Computed values

gaseous OsI4⁺, doublet, cation of: osmium tetraiodide
functional: ωB97X-D3(BJ)
remark: the ion may have a lower form
center-to-ligand Os-I separation: 2.448 Å
smallest iodine–osmium–iodine angle: 109 deg
max. bond angle I-Os-I: 110 deg